Calculated properties

With r2SCAN, we obtain for S substituting for C (site 2 of 2) in TiMoC (R3m) (1 in 8) a unit cell dimension a of 6.034 angstrom, a lattice parameter c of 14.91 angstrom, a ⟨d_NN⟩ (dopant site, 6-fold coordination) of 2.312 angstrom and a volumetric strain based on volume per atom of 3.238 %.